Calculated properties

compound	space group	case	method	remark	result
wurtzite ZnO	-	complex formed by lithium replacing zinc and magnesium replacing zinc, charge 0, spin 1/2, about Cs symmetry, nucleus: Mg with 4 O at 1.93 to 1.97 Å, part of the defect, 3.28 Å from the atom with the most spin	r2SCAN on HSE06 geometries	-	²⁵Mg quadrupolar coupling constant C_Q -3.43 MHz; spin-up minus spin-down electron count in the atom's Voronoi cell 0.000 electrons
beta-Si3N4	-	complex formed by aluminum replacing silicon and magnesium replacing silicon, charge 0, spin 1/2, about C1 symmetry, nucleus: Mg with 4 N at 1.91 to 2.05 Å, part of the defect, 2.05 Å from the atom with the most spin	DD-PBE0 on HSE06 geometries	-	²⁵Mg quadrupolar coupling constant C_Q -17.5 MHz; spin-up minus spin-down electron count in the atom's Voronoi cell -0.003 electrons
wurtzite GaN	-	complex formed by iron replacing gallium and magnesium replacing gallium, charge -1, spin 5/2, about Cs symmetry, nucleus: Mg with 4 N at 2.03 to 2.05 Å, part of the defect, 3.16 Å from the atom with the most spin	HSE06 hybrid DFT	the sign means little, as η is near 1	²⁵Mg quadrupolar coupling constant C_Q -1.37 MHz; EFG asymmetry (V_xx − V_yy)/V_zz 1
β-Ga2O3	-	complex formed by carbon replacing oxygen and magnesium replacing gallium, charge +2, spin 1/2, on the O site with 3 Ga at a mean 1.91 Å and the Ga site with 6 O at a mean 2.00 Å, about C1 symmetry, nucleus: Mg with 5 O at 1.95 to 2.11 Å, part of the defect, 3.64 Å from the atom with the most spin	r2SCAN on HSE06 geometries	-	²⁵Mg quadrupolar coupling constant C_Q 12.9 MHz; spin-up minus spin-down electron count in the atom's Voronoi cell 0.006 electrons
rock-salt MgO	-	chromium replacing magnesium, charge +1, spin 3/2, about Oh symmetry, nucleus: Mg with 6 O at 2.08 to 2.12 Å, 2.99 Å from the atom with the most spin, mean of 12 alike	PBEsol on HSE06 geometries	-	²⁵Mg quadrupolar coupling constant C_Q -0.93 MHz; spin-up minus spin-down electron count in the atom's Voronoi cell 0.003 electrons
diamond (C)	-	complex formed by a substitutional magnesium dopant and a substitutional nitrogen dopant, charge +1, spin 1, about C3v symmetry, nucleus: Mg with 1 N at 1.80 Å and 11 C at 1.87 to 2.55 Å, part of the defect, 1.87 Å from the atom with the most spin	PBEsol on HSE06 geometries	-	²⁵Mg quadrupolar coupling constant C_Q -14.5 MHz; spin-up minus spin-down electron count in the atom's Voronoi cell 0.124 electrons
hexagonal BN	-	complex formed by magnesium replacing boron and oxygen replacing nitrogen, at the measured lattice, charge -1, spin 1/2, about Cs symmetry, nucleus: Mg with 3 N at 1.92 to 2.29 Å and 1 O at 2.01 Å, part of the defect, 2.39 Å from the atom with the most spin	PBEsol on HSE06 geometries	-	²⁵Mg quadrupolar coupling constant C_Q 15.1 MHz; spin-up minus spin-down electron count in the atom's Voronoi cell 0.153 electrons
zinc-blende GaP	F-43m	Mg on Ga's site next to a vacancy of P, charge -1, spin 1/2, about Cs symmetry, nucleus: Mg with 3 P at 2.52 to 2.55 Å, part of the defect, 3.28 Å from the atom with the most spin	r2SCAN on HSE06 geometries	-	²⁵Mg quadrupolar coupling constant C_Q 5.27 MHz; spin-up minus spin-down electron count in the atom's Voronoi cell 0.039 electrons
baddeleyite-type HfO2	-	complex formed by magnesium replacing hafnium and a lithium interstitial, charge 0, spin 1/2, about C1 symmetry, nucleus: Mg with 6 O at 2.01 to 2.27 Å and 1 Li at 2.35 Å, part of the defect, 2.26 Å from the atom with the most spin	PBEsol on HSE06 geometries	this charge is never the stable one	²⁵Mg quadrupolar coupling constant C_Q 5.91 MHz; spin-up minus spin-down electron count in the atom's Voronoi cell -0.003 electrons
HfZrO4	Pc, monoclinic	complex formed by magnesium replacing hafnium and tantalum replacing hafnium, polar orthorhombic phase, Hf and Zr in alternate (001) planes, charge -2, spin 1/2, about C1 symmetry, nucleus: Mg with 6 O at 2.07 to 2.30 Å, part of the defect, 3.59 Å from the atom with the most spin	r2SCAN on HSE06 geometries	the sign means little, as η is near 1	²⁵Mg quadrupolar coupling constant C_Q -5.08 MHz
zinc-blende InP	F-43m, cubic	complex formed by magnesium replacing indium and antisite phosphorus on the indium sublattice, charge 0, spin 1/2, about C1 symmetry, nucleus: Mg with 4 P at 2.50 to 2.64 Å, part of the defect, 4.78 Å from the atom with the most spin	HSE06 hybrid DFT	-	²⁵Mg quadrupolar coupling constant C_Q 5.00 MHz; EFG asymmetry (V_xx − V_yy)/V_zz 0.50; spin-up minus spin-down electron count in the atom's Voronoi cell 0.001 electrons
sapphire (Al2O3)	-	complex formed by magnesium replacing aluminum and a copper interstitial, charge +1, spin 1/2, about C1 symmetry, nucleus: Mg with 6 O at 1.91 to 2.08 Å and 1 Cu at 2.20 Å, part of the defect, 2.2 Å from the atom with the most spin	PBEsol on HSE06 geometries	-	²⁵Mg quadrupolar coupling constant C_Q 0.71 MHz; spin-up minus spin-down electron count in the atom's Voronoi cell -0.002 electrons